DFT results

| Crystal | Symmetry | Theory | Lowest optical phonon at the zone centre (negative if imaginary) [cm⁻¹] |
|---|---|---|---|
| P2Pd2Ta | P-3m1, No. 164 | DFT-PBEsol | 118.5 |
| magnesium boron nitride (Mg3BN3) | P63/m, No. 176 | MACE-MPA-0 (machine-learned potential) | 210.8 |